DFT results

AgAl3 [Pm-3m] by PBE+D3(BJ) (remark: doubtful: it includes the strain energy of another functional's geometry) => energy relative to the P-1 structure 52.48 meV/atom
Ca2In2O5 [Ima2], -1% (001) biaxial strain by GGA-PBE => computed band gap 1.1 eV
gamma′-TiNi3 by GGA-PBEsol (remark: doubtful: the average over energy may be far from the value at the Fermi level itself, and can even change the other way) => density of states within about 0.2 eV of the Fermi level 0.459 states/eV per atom, mean Fermi velocity 1.986 10⁵ m/s
CsMgF3 (cesium magnesium fluoride) [Pm-3m], [111] axis strained uniaxially by +3% by GGA-PBEsol => electron effective mass 0.43 electron masses